Computed values

monoclinic hafnium dioxide, In-for-Hf substitution paired with a Li interstitial by hybrid DFT (HSE06) (remark: some electrons of In_Hf–Li_i(-2) may be the host's own) => spin magnetic moment in the -2 charge state 0 μ_B
CdSe0.1Te0.9 [P6_3mc, No. 186], random mixed crystal by r2SCAN+rVV10 => formation energy from the elements -0.53 eV/atom
In2O(PO4) [P-1], interstitial H by r2SCAN with HSE06 band edges (remark: further charges may be stable) => unpaired electron count at charge +1 0.00, unpaired electron count at charge 0 1
wurtzite gallium(III) nitride [P6_3mc, No. 186], Mn-for-Ga substitution paired with a Sn-for-Ga substitution by hybrid DFT (HSE06) => spin magnetic moment in the +2 charge state 3 μ_B, spin magnetic moment in the +1 charge state 4 μ_B, spin magnetic moment in the 0 charge state 5 μ_B
InSbSe3(103) slab [Pnma, No. 62], outermost layer Se, subsurface Sb, Se, 2 Se, Se, InSe and Sb by r2SCAN+rVV10 => occupied surface-state energy referenced to the valence band top 0.11 eV, offset of the empty surface band minimum below the bulk CBM 0.60 eV, average surface stress (fxx + fyy)/2 (positive in tension) 0.4 N/m
Cd(H2PO3)2·H2O(010) slab [P-1, No. 2], outermost layer H, subsurface O, from the bulk band edges by hybrid DFT (HSE06) => electron affinity 1.63 eV
TlF3 (thallium trifluoride) [Pnma, No. 62], (031) surface, outermost layer Tl, subsurface 2 F, from the bulk band edges by hybrid DFT (HSE06) => ionisation energy 10.49 eV
2H-molybdenum(IV) sulfide [P6_3/mmc, No. 194], N interstitial by hybrid DFT (HSE06) => (0/-1) thermodynamic transition level above the valence band edge 0.75 eV, (0/-1) thermodynamic transition level below the conduction band edge 0.70 eV
RbPSe6(010) slab [Pca2_1, No. 29], outermost layer Se, subsurface Se and 2 Se by r2SCAN+rVV10 => surface energy per unit area 0.17 J m⁻²
Y5Sn3 [P63/mcm], (10-10) surface, ending in YSn over Y by DFT (r2SCAN) => WF 3.31 eV
Y6RuI10 [P-1], (010) surface, ending in I over I and YI by r2SCAN+rVV10 => average surface stress (fxx + fyy)/2 (positive in tension) 0.0 N/m
Sb2AsS2 [C2/m, No. 12], P-for-S substitution, crystallographic site 4i, (x, y, z) = (0.2, 0, 0.74) by r2SCAN+rVV10 with HSE06 band edges => (0/-1) thermodynamic transition level above the valence band edge 0.00 eV, (0/-1) thermodynamic transition level below the conduction band edge 0.64 eV
Sc2Se2S [C2/m, No. 12], Fe-for-Sc substitution, 4g (0, 0.34, 0) by r2SCAN with HSE06 band edges => (+1/0) thermodynamic transition level above the valence band edge 0.01 eV, (+1/0) thermodynamic transition level below the conduction band edge 1.51 eV, (0/-1) thermodynamic transition level above the valence band edge 0.89 eV, (0/-1) thermodynamic transition level below the conduction band edge 0.64 eV
BeMgSe2 [I-42d, No. 122], N-for-Se substitution by r2SCAN with HSE06 band edges (remark: further charges may be stable) => PL band width W(300 K) for electron capture by the 0 state 0.53 eV
ZnAg2MgY4(11-20) slab [R-3m, No. 166], outermost layer ZnAg2MgY4, subsurface ZnAg2MgY4 by DFT (r2SCAN) => average surface stress (fxx + fyy)/2 (positive in tension) 0.9 N/m
YInO3 [Pnma], (001) surface, ending in 2 O over O, from the bulk band edges by hybrid DFT (HSE06) => electron affinity 2.44 eV
monoclinic gallia, Fe-for-Ga substitution paired with a Zn-for-Ga substitution by hybrid DFT (HSE06) (remark: shallow levels aren't counted) => most positive stable charge state 2 e, lowest stable charge state -1 e
Ba2SrWO6 [C2/m], La on Sr's site, in the growth that favours it most by r2SCAN with HSE06 band edges (remark: further charges may be stable) => defect formation energy ΔHD,q (q = +1, EF = EV) -3.70 eV, defect formation energy ΔHD,q (q = 0, EF = EV) 0.22 eV
t-zirconium oxide, vacancy on the O sublattice by r2SCAN with HSE06 band edges (remark: further charges may be stable) => (+2/0) thermodynamic transition level above the valence band edge 4.48 eV, (+2/0) thermodynamic transition level below the conduction band edge 1.22 eV
rocksalt yttrium monobismuthide [Fm-3m, No. 225], neutral vacancy on the Bi sublattice, under bismuth-rich conditions by r2SCAN+rVV10 => formation energy E_f 3.37 eV
MgSrGe(001) slab [Pnma, No. 62], outermost layer Sr, subsurface Ge, from the bulk band edges by hybrid DFT (HSE06) => ionisation energy 2.18 eV
La2MnAgAs2O2 [P-4m2], Ag and Mn on each other's sites, charge: 0 by DFT (r2SCAN) => formation energy of a close antisite pair -0.22 eV
Sr4Ir0.25Rh0.75O6 [R-3c, No. 167], random mixed crystal by DFT (r2SCAN) => mean magnitude of ms(Rh) inside atomic spheres 0.37 μ_B, mean magnitude of ms(Ir) inside atomic spheres 0.80 μ_B, mean magnitude of ms(O) inside atomic spheres 0.06 μ_B
Ca2Se3O8 [P-1, No. 2], vacancy on the Ca sublattice, 2i site, fractional coordinates 0.26, 0.54, 0.65, growth regime where this defect forms most readily by r2SCAN with HSE06 band edges (remark: further charges may be stable) => defect formation energy ΔHD,q (q = +2, EF = EV) 2.35 eV, defect formation energy ΔHD,q (q = 0, EF = EV) 3.04 eV, defect formation energy ΔHD,q (q = -1, EF = EV) 4.33 eV, defect formation energy ΔHD,q (q = -2, EF = EV) 6.33 eV